According to HSE06, the (110) surface of PtMgAs (F-43m) (8.6 Å film) has a DOS within ~0.2 eV of E_F of 0.315 states/eV per atom.
At the r²SCAN level, a (100) film of Au2YbSi2 (about 11 Å thick, with Pt for the outermost Au) (remark: doubtful) shows a DOS within ~0.2 eV of E_F of 0.371 states/eV per atom.
At the PBEsol level, a (110) film of RuV (about 8 Å thick, with Fe for the outermost Ru) (remark: doubtful) shows a DOS within ~0.2 eV of E_F of 1.033 states/eV per atom, a spin polarization P close to the Fermi level of 21.68 % and a max. atomic spin moment m_s of 1.033 Bohr magnetons.
According to HSE06, the (100) surface of In2BSb3 (I-4m2) (6.4 Å film) has a DOS within ~0.2 eV of E_F of 0.149 states/eV per atom.